Calculated properties

[HSE06] rutile TiO2 (P42/mnm), Mo on Ti's site, charge -1, spin 3/2, about D2h symmetry, nucleus: Ti with 6 O at 1.90 to 2.01 Å, 2.95 Å from the atom with the most spin, mean of 2 alike (remark: not checked against measurements): e²qQ/h of ⁴⁷Ti = 22.1 MHz, electric field gradient asymmetry parameter = 0.16